First-principles data

## Ca6SiGeN2 [#225]
AM05 results
average DOS within approximately ±0.2 eV of the Fermi level: 0.810 states/eV per atom